Compound  Space group  Case  Functional  Conduction-band effective mass [m₀]  observed
3C-SiC  F-43m  -2.4% uniaxial strain along [001]  DFT (PBEsol)  0.29  unstrained SiC (3C, F-43m): electron mass = 0.32 m_e (conductivity)
Rb$_{12}$IClBr$_{10}$  C2/m, monoclinic  under 3 GPa pressure  DFT (PBEsol)  0.29  -